First-principles data

Compound  Symmetry  System  Functional  Result
CsCdClBr2  P21/m  -  DFT-PBEsol  computed smallest direct gap 3.115 eV
AgAu2TeSe3I  Cm  -1.5% uniaxial strain along [001]  DFT-PBEsol  energy relative to the unstrained cell 0.112 meV/atom; uniaxial stress, positive in tension -0.081 GPa